Computed values

delta-Pd2Al3 was studied in MACE-MPA-0 (machine-learned potential), where its ΔHf equals -0.8 eV per atom.